Relaxed structures from a DFT study of these cases:
- atomic S on the Ru(10-11) surface; 1.5 S atoms/nm²
- subsurface interstitial S under the Ru(10-11) surface; 1.5 S atoms/nm²
- inward diffusion of S at the Ru(10-11) surface; 1.5 S atoms/nm²
- outward diffusion of S at the Ru(10-11) surface; 1.5 S atoms/nm²
- the transition state for diffusion of S into the Ru(10-11) surface; 1.5 S atoms/nm²

They can include metastable forms, forms that only their symmetry keeps from distorting, and reference structures, such as a clean host or a free molecule. Many lattices were held, and may come from another functional. Learned potentials proposed many of the starting structures, and made any amorphous part.

A slab (60 Ru and 1 S atoms), relaxed in rev-vdW-DF2 with the first 20 atoms held:
61
Lattice="8.3445 0 0 -2.6488 7.9129 0 0 0 24.1" pbc="T T F"
Ru 7.756 1.501 5.5
Ru 5.557 3.083 5.5
Ru 3.358 4.666 5.5
Ru 1.16 6.248 5.5
Ru -1.039 7.831 5.5
Ru 4.023 0.952 5.843
Ru 1.825 2.535 5.843
Ru -0.374 4.117 5.843
Ru 5.772 5.7 5.843
Ru 3.573 7.283 5.843
Ru 5.997 1.376 7.556
Ru 3.798 2.958 7.556
Ru 1.6 4.541 7.556
Ru -0.599 6.123 7.556
Ru 5.547 7.706 7.556
Ru 2.264 0.827 7.899
Ru 0.066 2.41 7.899
Ru 6.212 3.992 7.899
Ru 4.013 5.575 7.899
Ru 1.814 7.158 7.899
Ru 4.237 1.249 9.614
Ru 2.039 2.834 9.617
Ru -0.159 4.417 9.622
Ru 5.987 5.999 9.623
Ru 3.789 7.58 9.617
Ru 0.507 0.703 9.96
Ru 6.652 2.289 9.96
Ru 4.456 3.869 9.959
Ru 2.255 5.451 9.961
Ru 0.052 7.029 9.959
Ru 2.481 1.121 11.666
Ru 0.283 2.708 11.664
Ru 6.424 4.287 11.669
Ru 4.228 5.874 11.664
Ru 2.025 7.456 11.665
Ru 7.09 0.582 12.014
Ru 4.889 2.155 12.004
Ru 2.7 3.742 12.014
Ru 0.497 5.331 12.025
Ru -1.698 6.911 12.025
Ru 0.713 1.002 13.742
Ru 6.86 2.569 13.747
Ru 4.658 4.154 13.747
Ru 2.474 5.74 13.741
Ru 0.268 7.326 13.78
Ru 5.326 0.433 14.068
Ru 3.119 2.022 14.069
Ru 0.914 3.611 14.084
Ru -1.278 5.179 14.078
Ru 4.884 6.759 14.084
Ru 7.31 0.887 15.738
Ru 5.116 2.467 15.724
Ru 2.92 4.046 15.739
Ru 0.74 5.656 15.792
Ru -1.464 7.243 15.793
Ru 3.605 0.367 16.046
Ru 1.37 1.897 16.029
Ru 3.114 6.648 16.027
Ru -0.782 3.431 16.078
Ru 5.253 5.094 16.078
S -1.096 5.429 17.314

A slab (60 Ru and 1 S atoms), relaxed in rev-vdW-DF2 with the first 20 atoms held:
61
Lattice="8.3445 0 0 -2.6488 7.9129 0 0 0 24.1" pbc="T T F"
Ru 7.756 1.501 5.5
Ru 5.557 3.083 5.5
Ru 3.358 4.666 5.5
Ru 1.16 6.248 5.5
Ru -1.039 7.831 5.5
Ru 4.023 0.952 5.843
Ru 1.825 2.535 5.843
Ru -0.374 4.117 5.843
Ru 5.772 5.7 5.843
Ru 3.573 7.283 5.843
Ru 5.997 1.376 7.556
Ru 3.798 2.958 7.556
Ru 1.6 4.541 7.556
Ru -0.599 6.123 7.556
Ru 5.547 7.706 7.556
Ru 2.264 0.827 7.899
Ru 0.066 2.41 7.899
Ru 6.212 3.992 7.899
Ru 4.013 5.575 7.899
Ru 1.814 7.158 7.899
Ru 4.235 1.245 9.619
Ru 2.037 2.833 9.619
Ru -0.157 4.417 9.621
Ru 5.986 6.002 9.621
Ru 3.789 7.578 9.619
Ru 0.506 0.704 9.958
Ru 6.65 2.289 9.965
Ru 4.457 3.867 9.965
Ru 2.256 5.45 9.958
Ru 0.053 7.029 9.954
Ru 2.474 1.117 11.654
Ru 0.274 2.706 11.672
Ru 6.432 4.297 11.682
Ru 4.227 5.866 11.672
Ru 2.023 7.447 11.654
Ru 7.087 0.58 12.009
Ru 4.894 2.16 12.004
Ru 2.698 3.738 12.009
Ru 0.501 5.332 12.024
Ru -1.699 6.916 12.024
Ru 0.683 0.998 13.767
Ru 6.896 2.598 13.765
Ru 4.674 4.199 13.765
Ru 2.479 5.711 13.767
Ru 0.264 7.321 13.765
Ru 5.355 0.385 14.055
Ru 3.064 2.036 14.056
Ru 0.951 3.612 14.08
Ru -1.256 5.209 14.085
Ru 4.872 6.796 14.079
S 4.991 2.295 15.2
Ru 7.353 0.864 15.831
Ru 2.884 4.081 15.832
Ru 0.756 5.643 15.76
Ru -1.482 7.256 15.759
Ru 3.549 0.29 16.079
Ru 1.354 1.929 16.058
Ru -0.791 3.545 16.097
Ru 5.362 5.125 16.097
Ru 3.15 6.643 16.057
Ru 5.397 2.868 17.173

A slab (60 Ru and 1 S atoms), relaxed in rev-vdW-DF2 with the first 20 atoms held:
61
Lattice="8.3445 0 0 -2.6488 7.9129 0 0 0 24.1" pbc="T T F"
Ru 7.756 1.501 5.5
Ru 5.557 3.083 5.5
Ru 3.358 4.666 5.5
Ru 1.16 6.248 5.5
Ru -1.039 7.831 5.5
Ru 4.023 0.952 5.843
Ru 1.825 2.535 5.843
Ru -0.374 4.117 5.843
Ru 5.772 5.7 5.843
Ru 3.573 7.283 5.843
Ru 5.997 1.376 7.556
Ru 3.798 2.958 7.556
Ru 1.6 4.541 7.556
Ru -0.599 6.123 7.556
Ru 5.547 7.706 7.556
Ru 2.264 0.827 7.899
Ru 0.066 2.41 7.899
Ru 6.212 3.992 7.899
Ru 4.013 5.575 7.899
Ru 1.814 7.158 7.899
Ru 4.242 1.25 9.615
Ru 2.038 2.836 9.615
Ru -0.161 4.416 9.621
Ru 5.983 5.994 9.623
Ru 3.788 7.579 9.621
Ru 0.506 0.697 9.959
Ru 6.652 2.286 9.96
Ru 4.452 3.867 9.959
Ru 2.255 5.452 9.96
Ru 0.049 7.03 9.959
Ru 2.478 1.124 11.662
Ru 0.279 2.693 11.677
Ru 6.422 4.293 11.671
Ru 4.232 5.87 11.672
Ru 2.015 7.45 11.677
Ru 7.095 0.569 12.019
Ru 4.898 2.163 12.009
Ru 2.695 3.748 12.009
Ru 0.486 5.326 12.019
Ru -1.697 6.917 12.021
Ru 0.742 1.027 13.735
Ru 4.646 4.136 13.749
Ru 0.289 7.36 13.735
Ru 6.859 2.577 13.759
Ru 2.466 5.74 13.759
Ru 5.366 0.426 14.048
Ru 3.134 2.035 14.042
Ru 0.899 3.643 14.048
Ru -1.27 5.189 14.097
Ru 4.877 6.774 14.099
Ru 5.139 2.374 15.747
Ru 2.819 4.044 15.747
Ru 7.315 0.903 15.777
Ru 0.733 5.642 15.777
S -1.883 6.642 15.862
Ru 3.588 0.361 16.05
Ru 1.4 1.934 16.049
Ru -0.796 3.462 16.043
Ru 3.085 6.675 16.043
Ru 5.17 4.864 16.112
Ru -1.026 7.854 17.385

A slab (60 Ru and 1 S atoms), relaxed in rev-vdW-DF2 with the first 20 atoms held:
61
Lattice="8.3445 0 0 -2.6488 7.9129 0 0 0 24.1" pbc="T T F"
Ru 7.756 1.501 5.5
Ru 5.557 3.083 5.5
Ru 3.358 4.666 5.5
Ru 1.16 6.248 5.5
Ru -1.039 7.831 5.5
Ru 4.023 0.952 5.843
Ru 1.825 2.535 5.843
Ru -0.374 4.117 5.843
Ru 5.772 5.7 5.843
Ru 3.573 7.283 5.843
Ru 5.997 1.376 7.556
Ru 3.798 2.958 7.556
Ru 1.6 4.541 7.556
Ru -0.599 6.123 7.556
Ru 5.547 7.706 7.556
Ru 2.264 0.827 7.899
Ru 0.066 2.41 7.899
Ru 6.212 3.992 7.899
Ru 4.013 5.575 7.899
Ru 1.814 7.158 7.899
Ru 4.232 1.242 9.604
Ru 2.044 2.827 9.616
Ru -0.154 4.429 9.62
Ru 5.987 6.004 9.622
Ru 3.784 7.573 9.613
Ru 6.648 2.281 9.946
Ru 0.503 0.701 9.952
Ru 4.455 3.865 9.953
Ru 2.252 5.449 9.969
Ru 0.058 7.033 9.967
Ru 0.321 2.714 11.645
Ru 2.445 1.115 11.701
Ru 6.415 4.332 11.658
Ru 4.226 5.847 11.683
Ru 2.03 7.459 11.702
Ru 7.131 0.525 11.997
Ru 4.826 2.171 11.991
Ru 2.695 3.747 12.033
Ru 0.504 5.34 12.038
Ru -1.702 6.894 12.066
S 6.787 2.519 13.032
Ru 2.505 5.778 13.732
Ru 0.778 0.999 13.782
Ru 4.635 4.19 13.827
Ru 0.297 7.353 13.751
Ru 3.153 2.034 14.136
Ru 1.007 3.647 14.073
Ru -1.258 5.181 14.147
Ru 4.888 6.79 14.106
Ru 5.384 0.477 14.207
Ru 7.274 2.517 15.183
Ru 2.89 4.081 15.787
Ru 0.7 5.606 15.811
Ru -1.416 7.221 15.785
Ru 4.883 2.487 15.964
Ru 3.547 0.302 16.073
Ru 1.336 2.007 16.096
Ru 5.249 5.15 16.117
Ru 3.014 6.586 16.117
Ru 7.395 0.352 16.21
Ru -0.93 4.283 16.83

A slab (60 Ru and 1 S atoms), relaxed in rev-vdW-DF2 with the first 20 atoms held:
61
Lattice="8.3445 0 0 -2.6488 7.9129 0 0 0 24.1" pbc="T T F"
Ru 7.756 1.501 5.5
Ru 5.557 3.083 5.5
Ru 3.358 4.666 5.5
Ru 1.16 6.248 5.5
Ru -1.039 7.831 5.5
Ru 4.023 0.952 5.843
Ru 1.825 2.535 5.843
Ru -0.374 4.117 5.843
Ru 5.772 5.7 5.843
Ru 3.573 7.283 5.843
Ru 5.997 1.376 7.556
Ru 3.798 2.958 7.556
Ru 1.6 4.541 7.556
Ru -0.599 6.123 7.556
Ru 5.547 7.706 7.556
Ru 2.264 0.827 7.899
Ru 0.066 2.41 7.899
Ru 6.212 3.992 7.899
Ru 4.013 5.575 7.899
Ru 1.814 7.158 7.899
Ru 4.241 1.25 9.616
Ru 2.026 2.831 9.634
Ru -0.153 4.425 9.618
Ru 5.987 5.986 9.637
Ru 3.786 7.581 9.619
Ru 0.507 0.695 9.954
Ru 6.654 2.284 9.966
Ru 4.447 3.869 9.953
Ru 2.257 5.454 9.961
Ru 0.06 7.035 9.964
Ru 0.296 2.701 11.647
Ru 6.418 4.3 11.634
Ru 2.48 1.134 11.673
Ru 4.227 5.875 11.667
Ru 2.044 7.471 11.666
Ru 7.084 0.578 12.013
Ru 4.905 2.149 12.011
Ru 2.693 3.751 12.02
Ru 0.501 5.323 12.019
Ru -1.694 6.914 12.026
Ru 0.275 7.353 13.728
Ru 0.751 0.979 13.758
Ru 4.62 4.19 13.752
Ru 2.492 5.731 13.761
Ru 5.311 0.418 14.046
Ru 3.142 2.027 14.079
Ru 0.947 3.597 14.088
Ru -1.283 5.215 14.065
Ru 4.876 6.803 14.088
S 7.004 2.891 14.183
Ru 5.165 2.517 15.715
Ru 0.744 5.685 15.735
Ru 7.272 0.945 15.8
Ru 2.92 4.049 15.752
Ru -1.417 7.167 15.817
Ru 3.59 0.331 16.026
Ru 1.389 1.877 16.051
Ru 5.325 5.097 16.11
Ru 3.105 6.715 16.101
Ru -0.762 3.592 16.232
Ru 5.148 7.214 17.494

A slab (60 Ru and 1 S atoms), relaxed in rev-vdW-DF2 with the first 20 atoms held:
61
Lattice="8.3445 0 0 -2.6488 7.9129 0 0 0 24.1" pbc="T T F"
Ru 7.756 1.501 5.5
Ru 5.557 3.083 5.5
Ru 3.358 4.666 5.5
Ru 1.16 6.248 5.5
Ru -1.039 7.831 5.5
Ru 4.023 0.952 5.843
Ru 1.825 2.535 5.843
Ru -0.374 4.117 5.843
Ru 5.772 5.7 5.843
Ru 3.573 7.283 5.843
Ru 5.997 1.376 7.556
Ru 3.798 2.958 7.556
Ru 1.6 4.541 7.556
Ru -0.599 6.123 7.556
Ru 5.547 7.706 7.556
Ru 2.264 0.827 7.899
Ru 0.066 2.41 7.899
Ru 6.212 3.992 7.899
Ru 4.013 5.575 7.899
Ru 1.814 7.158 7.899
Ru 4.241 1.256 9.614
Ru 2.025 2.835 9.636
Ru -0.15 4.424 9.618
Ru 5.992 5.983 9.63
Ru 3.791 7.585 9.62
Ru 0.503 0.696 9.956
Ru 6.656 2.296 9.965
Ru 4.444 3.874 9.956
Ru 2.257 5.453 9.95
Ru 0.056 7.033 9.951
Ru 2.483 1.123 11.649
Ru 2.037 7.458 11.649
Ru 0.268 2.7 11.675
Ru 6.416 4.278 11.667
Ru 4.226 5.881 11.663
Ru 7.069 0.596 12.023
Ru 4.921 2.146 12.013
Ru 2.681 3.753 12.034
Ru 0.5 5.311 12.033
Ru -1.701 6.91 12.017
Ru 0.737 0.999 13.716
Ru 4.665 4.169 13.718
Ru 2.498 5.751 13.739
Ru 0.272 7.346 13.695
Ru 5.312 0.44 14.004
Ru 3.136 2.022 14.028
Ru 0.936 3.604 14.067
Ru -1.233 5.142 14.081
Ru 4.891 6.815 14.074
Ru 7.245 1.103 15.626
Ru 5.02 2.481 15.694
S 7.053 3.522 15.782
Ru 2.907 4.042 15.754
Ru 0.796 5.715 15.784
Ru -1.376 7.125 15.771
Ru 3.585 0.314 16.011
Ru 1.468 1.816 16.045
Ru 5.256 5.123 16.095
Ru 3.148 6.736 16.075
Ru 0.445 3.737 17.112
Ru 5.225 7.491 17.354

A slab (60 Ru and 1 S atoms), relaxed in rev-vdW-DF2 with the first 20 atoms held:
61
Lattice="8.3445 0 0 -2.6488 7.9129 0 0 0 24.1" pbc="T T F"
Ru 7.756 1.501 5.5
Ru 5.557 3.083 5.5
Ru 3.358 4.666 5.5
Ru 1.16 6.248 5.5
Ru -1.039 7.831 5.5
Ru 4.023 0.952 5.843
Ru 1.825 2.535 5.843
Ru -0.374 4.117 5.843
Ru 5.772 5.7 5.843
Ru 3.573 7.283 5.843
Ru 5.997 1.376 7.556
Ru 3.798 2.958 7.556
Ru 1.6 4.541 7.556
Ru -0.599 6.123 7.556
Ru 5.547 7.706 7.556
Ru 2.264 0.827 7.899
Ru 0.066 2.41 7.899
Ru 6.212 3.992 7.899
Ru 4.013 5.575 7.899
Ru 1.814 7.158 7.899
Ru 4.242 1.248 9.607
Ru 2.025 2.831 9.63
Ru -0.15 4.424 9.617
Ru 5.987 5.99 9.636
Ru 3.785 7.586 9.626
Ru 0.501 0.701 9.96
Ru 6.663 2.288 9.968
Ru 4.45 3.867 9.957
Ru 2.26 5.45 9.956
Ru 0.058 7.036 9.959
Ru 6.437 4.314 11.639
Ru 2.475 1.124 11.674
Ru 0.294 2.711 11.67
Ru 4.217 5.876 11.681
Ru 2.039 7.463 11.669
Ru 7.099 0.584 12.037
Ru 4.878 2.164 11.994
Ru 2.695 3.744 12.002
Ru 0.501 5.327 12.012
Ru -1.709 6.92 12.012
Ru 4.646 4.177 13.748
Ru 0.258 7.327 13.73
Ru 0.745 0.977 13.766
Ru 2.451 5.732 13.76
S 6.328 2.5 13.905
Ru -1.249 5.24 14.043
Ru 5.315 0.419 14.113
Ru 3.111 2.025 14.084
Ru 0.973 3.615 14.074
Ru 4.873 6.776 14.095
Ru 0.671 5.568 15.748
Ru 4.974 2.464 15.839
Ru -0.901 3.321 15.779
Ru 2.927 4.098 15.752
Ru -1.476 7.225 15.809
Ru 7.349 0.783 15.87
Ru 3.537 0.255 16.044
Ru 1.38 1.941 16.042
Ru 5.45 5.017 16.106
Ru 3.028 6.692 16.115
Ru 5.03 6.902 17.55
